amorphous In-Ga-O with In:Ga = 1:2, Ga atom (bonded to 4 O; to 5 O without the defect; 2.84 Å from the defect) at interstitial H (charge -1; as a hydroxyl; nearest metals Ga at 2.4 Å, In at 2.6 Å, Ga at 2.7 Å, Ga at 2.8 Å and Ga at 3.1 Å) by r2SCAN meta-GGA (remark: not checked against measurements; a learned potential made the glass; metals trap two of the electrons, and in HSE06 such forms are almost never as stable as charge +1; includes a lasting rearrangement of the glass; without the cell's charged background, about 0.2 eV higher per unit of positive charge; with the core hole its sign may differ) -> initial-state ΔBE(Ga 1s) vs. the Ga mean in the defect-free film 0.29 eV, initial-state chemical shift of the Ga 1s XPS binding energy from the same atom's defect-free value 0.38 eV
amorphous multicomponent oxide with In, Ga and Zn cations in a mole ratio of 2:3:1, Ga atom (with a share of the trapped electrons; neighbours O at 1.86, 1.92, 2.01 and 2.35 Å; nearest metal In at 2.76 Å; 3.54 Å from the defect) at an O vacancy holding one H (charge -1; as H on metal; the missing O was bonded to 2 In, 1 Ga and 1 Zn; nearest metals In at 2.1 Å, Zn at 2.1 Å, Ga at 2.3 Å, In at 2.9 Å and Ga at 3.4 Å) by r2SCAN meta-GGA (remark: not checked against measurements; a learned potential made the glass; it may ionize in a larger cell; metals trap two of the electrons, and in HSE06 such forms are almost never as stable as charge +1; without the cell's charged background, about 0.2 eV higher per unit of positive charge; with the core hole its sign may differ) -> initial-state ΔBE(Ga 1s) vs. the Ga mean in the defect-free film 0.33 eV, initial-state chemical shift of the Ga 1s XPS binding energy from the same atom's defect-free value 0.19 eV